1. (001) tetragonal ordered Mg0.4Cd0.6Se surface (I-4m2), top layer half a plane of Cd, then Se, Mg, Se, Cd, Se and Mg, from the bulk band edges: HSE06 ionization potential (IP) 6.2 eV
2. (110) orthorhombic CrCuF7Na2 surface (Pnma), top layer half a plane of F, then F, F, 2 F, 2 F, Na4Cu2Cr2, 2 F, 2 F, F, F and 2 F, from the bulk band edges: r²SCAN+U ionization potential (IP) 6.7 eV
3. (001) tetragonal HfPt4Sb4Ti2 surface (I-42m), top layer half a plane of Pt, then Sb, from the bulk band edges: HSE06 CBM depth below vacuum 3.3 eV
4. (0001) CaAl2Si2-type As2BaMg2 surface, top layer half a plane of Ba, then As, from the bulk band edges: r²SCAN+rVV10 (remark: The ionisation energy lies outside the usual range, so it may be wrong) ionization potential (IP) 1.6 eV